- CsBeHBr$_2$ [P2$_1$2$_1$2$_1$]: r2SCAN+rVV10 net magnetic moment μ 0.00 μB per atom
- ZrTi$_2$N [Imma]: r²SCAN net magnetic moment μ 0.00 μB per atom
- Zn4Te3Se [P-4m2]: r2SCAN+rVV10 net magnetic moment μ 0.00 μB per atom
- CsAgCl2 [P4/mbm]: r2SCAN+rVV10 net magnetic moment μ 0.00 μB per atom
- NiAsP [Pmn21]: r²SCAN net magnetic moment μ 0.00 μB per atom
- LiV$_2$O$_5$ [P2$_1$/m]: r2SCAN+U net magnetic moment μ 0.00 μB per atom
- Sr$_3$Pb$_2$Mn$_5$O$_{15}$ [P4/mmm]: r2SCAN+U net magnetic moment μ 0.00 μB per atom
- Sr$_7$Fe$_2$Se$_{10}$ [C2/m]: r²SCAN net magnetic moment μ 0.00 μB per atom
- YNb$_3$O$_6$ [P6$_3$22]: PBE net magnetic moment μ 0.00 μB per atom
- Ba$_2$SrI$_6$ [P-62m]: r2SCAN+rVV10 net magnetic moment μ 0.00 μB per atom
- MnCo$_4$Cd [F-43m]: r²SCAN net magnetic moment μ 1.84 μB per atom
- Sr$_2$HgF$_6$ [Immm]: r²SCAN net magnetic moment μ 0.00 μB per atom